First-principles data

1. CaNi2P4 (space group I4/mmm): r2SCAN meta-GGA interband ε2 (3 eV) 9.7, interband ε2 (5 eV) 7.4
2. YRuIrGa2 intermetallic (space group I-4m2, tetragonal): r2SCAN meta-GGA interband ε2 (0.5 eV) 108, interband ε2 (0.75 eV) 64, interband ε2 (1 eV) 30, interband ε2 (1.25 eV) 19, interband ε2 (1.5 eV) 18, interband ε2 (2 eV) 18
3. TlMnTeO6 (space group P312, trigonal): r2SCAN meta-GGA interband ε2 (0.5 eV) 0.00, interband ε2 (0.75 eV) 0.04, interband ε2 (1 eV) 0.55, interband ε2 (1.25 eV) 2.0, interband ε2 (1.5 eV) 3.3, interband ε2 (2 eV) 4.4
4. Sr4NiGa3 (space group Pmm2): r2SCAN meta-GGA interband ε2 (3 eV) 6.0, interband ε2 (5 eV) 4.0
5. 312 MAX phase Zr3SnC2: r2SCAN meta-GGA interband ε2 (0.5 eV) 31, interband ε2 (0.75 eV) 25, interband ε2 (1 eV) 24, interband ε2 (1.25 eV) 24, interband ε2 (1.5 eV) 24, interband ε2 (2 eV) 18
6. YScB12 (yttrium scandium boride) (space group P4/mmm, tetragonal): r2SCAN meta-GGA interband ε2 (0.5 eV) 20, interband ε2 (0.75 eV) 6.5, interband ε2 (1 eV) 3.6, interband ε2 (1.25 eV) 4.0, interband ε2 (1.5 eV) 3.4, interband ε2 (2 eV) 1.9
7. Hf3N2 (hafnium nitride) (space group R-3c, rhombohedral): r2SCAN meta-GGA interband ε2 (3 eV) 9.8, interband ε2 (5 eV) 6.5
8. Mg4CuZn intermetallic (space group I422, tetragonal): r2SCAN meta-GGA interband ε2 (0.5 eV) 94, interband ε2 (0.75 eV) 82, interband ε2 (1 eV) 87, interband ε2 (1.25 eV) 46, interband ε2 (1.5 eV) 24, interband ε2 (2 eV) 12
9. Na2SnBr5 (space group Cmcm): r2SCAN+rVV10 interband ε2 (3 eV) 0.76, interband ε2 (5 eV) 2.6
10. LaCuZn intermetallic (space group P-6m2, hexagonal): r2SCAN meta-GGA interband ε2 (3 eV) 7.7, interband ε2 (5 eV) 5.9
11. MgNiAs (magnesium nickel arsenide) (space group P4/nmm, tetragonal): r2SCAN meta-GGA interband ε2 (0.5 eV) 29, interband ε2 (0.75 eV) 29, interband ε2 (1 eV) 20, interband ε2 (1.25 eV) 9.5, interband ε2 (1.5 eV) 5.2, interband ε2 (2 eV) 6.1
12. Sr2Pd4PtSb3 (strontium palladium platinum antimonide) (space group P-4m2, tetragonal): r2SCAN meta-GGA interband ε2 (3 eV) 5.4, interband ε2 (5 eV) 5.9
13. Nd2Co3Al9 intermetallic (space group Cmcm, orthorhombic): r2SCAN meta-GGA interband ε2 (0.5 eV) 39, interband ε2 (0.75 eV) 15, interband ε2 (1 eV) 12, interband ε2 (1.25 eV) 18, interband ε2 (1.5 eV) 22, interband ε2 (2 eV) 23
14. AgIn8Bi2 intermetallic (space group C2/m, monoclinic): r2SCAN meta-GGA interband ε2 (3 eV) 8.6, interband ε2 (5 eV) 2.2
15. La3ZrAs4 (lanthanum zirconium arsenide) (space group Cmmm, orthorhombic): r2SCAN+rVV10 interband ε2 (0.5 eV) 3.4, interband ε2 (0.75 eV) 1.1, interband ε2 (1 eV) 0.92, interband ε2 (1.25 eV) 5.2, interband ε2 (1.5 eV) 7.3, interband ε2 (2 eV) 10
16. ordered Hf0.5Ti0.5N (space group P4/mmm, tetragonal): r2SCAN meta-GGA interband ε2 (0.5 eV) 13, interband ε2 (0.75 eV) 5.0, interband ε2 (1 eV) 3.0, interband ε2 (1.25 eV) 2.6, interband ε2 (1.5 eV) 2.4, interband ε2 (2 eV) 1.6